Calculated properties

crystal  system  theory  remark  result
hydroxylated α-cristobalite SiO₂(101) with 4.9 single silanols per nm²  reaction O-Mn(EtCp)* + N2H4 → O-Mn(NHNH2)* + EtCpH (co-reactant's ligand exchange; following O-H* + Mn(EtCp)2 → O-Mn(EtCp)* + EtCpH; the grafted Mn is bonded to one O and one OH of the surface), 1.63 nm² cell  RPBE//r2SCAN+rVV10  r2SCAN+rVV10 missed its lab check on barriers  activation barrier from the adsorbed state 0.94 eV; ETS relative to separated reactants 0.57 eV; backward barrier from the adsorbed products 0.31 eV; overall energy barrier including desorption (largest rise from any state to a later one) 0.94 eV
fluorinated monoclinic ZrO2(-111), with 18.0 F per nm²  ligand transfer F* + SiCl3(CH3) → Cl* + SiFCl2(CH3), which hands Cl to a top Zr atom (originally bonded to 5 F and 3 O), 1.33 nm² cell  ωB97M-V//r2SCAN+rVV10  r2SCAN+rVV10 missed its lab check on barriers; a higher saddle may lie on the way; the starting site has a lower form; the surface is metastable, as it has a lower form  intrinsic activation energy (relative to the adsorbed reactant) 0.76 eV; transition state energy with respect to the separated reactants 0.19 eV; backward barrier from the adsorbed product state 0.56 eV; overall barrier including desorption (largest rise from any state to a later one) 0.76 eV
pristine amorphous Al₂O₃  etch step CH2F2(g) → CH2F (on 1 Al and 1 O) + F (on 1 Al) (CH2F2 breaking its C-F bond), 1.11 nm² cell  rev-vdW-DF2//r2SCAN+rVV10  not checked against measurements; one patch of a glass that a learned potential made  energy barrier from the adsorbed reactants to the transition state 0.92 eV; TS energy relative to isolated reactants 0.25 eV; reverse activation barrier 2.80 eV
clean GaSb(110)  reaction H2S(g) → SH* + H* (dissociative adsorption; SH goes to the Ga atom and H to the Sb atom) at two bonded surface atoms (bare Ga and bare Sb), 1.58 nm² cell  rev-vdW-DF2//r2SCAN+rVV10  r2SCAN+rVV10 missed its lab check on barriers  activation barrier from the adsorbed state 1.04 eV; ETS relative to separated reactants 0.38 eV; barrier for the reverse reaction 0.99 eV
otherwise chlorine-terminated Ge(001) 2x1 surface  reaction F* + H* → HF(g) (recombinative desorption) at the two atoms of one dimer (Ge-F and Ge-H), 2.56 nm² cell  r2SCAN+rVV10  this method missed its lab check on barriers  activation barrier 1.71 eV; backward barrier from the adsorbed products 0.69 eV
(110) CuCl  ligand transfer Cl* + Htfac → tfac* + HCl (tfac = trifluoroacetylacetonate), which hands tfac to a top Cu atom (originally bonded to 3 Cl), 1.60 nm² cell  RPBE//r2SCAN+rVV10  r2SCAN+rVV10 missed its lab check on barriers; no saddle was found; the whole slab distorted, so it may not be the real surface  intrinsic activation energy (relative to the adsorbed reactant) 1.43 eV
bare (110) facet of InP  etch step CHF3(g) → CHF2 (on 1 P) + F (on 1 In) (CHF3 breaking its C-F bond), 1.47 nm² cell  HSE06-D3(BJ)//r2SCAN+rVV10  not checked against measurements  intrinsic activation energy (relative to the adsorbed reactant) 1.49 eV; transition state energy with respect to the separated reactants 1.17 eV; reverse activation barrier, Ea,rev 1.87 eV; overall barrier (largest rise from any state to a later one) 1.49 eV
OH-terminated amorphous InGaZnO₄ (6.9 OH nm⁻²)  reaction O-H* + O-TaCl4* → (O)2TaCl3* + HCl (later ligand exchange; following O-H* + TaCl5 → O-TaCl4* + HCl; the grafted Ta is bonded to one O and one OH of the surface), 1.16 nm² cell  rev-vdW-DF2//r2SCAN+rVV10  r2SCAN+rVV10 missed its lab check on barriers; a lower path may exist; one patch of a glass that a learned potential made  activation energy 0.77 eV; backward activation energy from the adsorbed product complex 0.13 eV; overall energy barrier including desorption (largest rise from any state to a subsequent one) 0.81 eV